Compound, Symmetry, System, Theory, Remark, Result
Sc3Ir2Hg3, P-62m, -, HSE06, -, "elastic stiffness constant C33 189.3 GPa; elastic stiffness constant C44 47.23 GPa; Voigt-Reuss-Hill Poisson ratio ν_VRH 0.309; speed of sound (longitudinal, polycrystalline) 3.844 km/s; shear sound speed (polycrystalline) 2.023 km/s; Θ_D (elastic) 250.7 K"
CaAu₂SiSe₄, "I222, No. 23", -, optB88-vdW, -, m_h* (harmonic average over directions) 0.579 m_e
LaNd₂SnO, "P4/mmm, No. 123", "+2% (001) biaxial strain, out-of-plane dimension fixed", HSE06, "doubtful: the run may have ended in a false, metastable or unconverged electronic or spin state", electronic density of states near the Fermi level (within about 0.2 eV) 0.793 states/eV per atom; DOS spin polarization near E_F 45.81 %; largest on-site spin moment 3.197 Bohr magnetons; strain-induced change in total energy 56.46 meV atom⁻¹
Sr2Cu2BiSb, P-4m2, -, HISS+SOC, -, electronic density of states near the Fermi level (within about 0.4 eV) 0.037 states/eV per atom